{"formula": "Nb4Ir", "sg": "I4/m, #87", "xc": "LDA", "volume [Å³ per atom]": 17}
{"formula": "InSn", "sg": "P4/mmm", "xc": "LDA", "volume [Å³ per atom]": 25}
{"formula": "NbSn", "sg": "P213", "xc": "HSE06", "volume [Å³ per atom]": 20}
{"formula": "Cd2GeSiSb4", "sg": "I-4, #82", "case": "at 3 GPa", "xc": "HISS", "volume [Å³ per atom]": 29}
{"formula": "CsCd4P3", "sg": "P4/mmm", "xc": "PBEsol", "volume [Å³ per atom]": 25}
{"formula": "BaSrSc4In2Ga2", "sg": "Amm2", "xc": "PET-OMat-S (machine-learned potential)", "volume [Å³ per atom]": 28}
{"formula": "In3SeS", "sg": "P2/m, #10", "xc": "PBEsol", "volume [Å³ per atom]": 25}
{"formula": "BaPO3", "sg": "Fm-3m, #225", "xc": "SevenNet-l3i5 (machine-learned potential)", "volume [Å³ per atom]": 12}
{"formula": "LuSeCl", "sg": "F-43m, #216", "xc": "PBEsol", "volume [Å³ per atom]": 24}
{"formula": "CsTaF6", "sg": "Fm-3m, #225", "xc": "PBEsol", "volume [Å³ per atom]": 29}
{"formula": "TaGe", "sg": "P-6m2", "xc": "PET-OMAD-S (machine-learned potential)", "volume [Å³ per atom]": 16}
{"formula": "CsK2InCl6", "sg": "R3, #146", "xc": "PET-OMat-S (machine-learned potential)", "volume [Å³ per atom]": 36}